Computed values

We ran r²SCAN on HSE06 geometries on S_N in wurtzite AlN (charge 0, spin 1/2, about Cs symmetry, nucleus: Al with 4 N at 1.90 to 1.93 Å, 2.66 Å from the atom with the most spin, mean of 2 alike) and found that its ²⁷Al quadrupolar coupling constant is 2.05 MHz and its atomic spin population (Voronoi partitioning) is 0.112 electrons.